According to r²SCAN+rVV10, ZnCoTiSb₂ [Pm] has a density ρ of 6.98 g cm⁻³, a decomposition energy ΔEd (compound minus competing phases) of 43 meV per atom, an E_coh per atom of 3.82 eV/atom and an electronic density of states at the Fermi level N(EF) of 0.11 per eV per atom.

According to r²SCAN+U, MnFeF6 [C2/c] has a formation energy per atom of -2.69 eV/atom.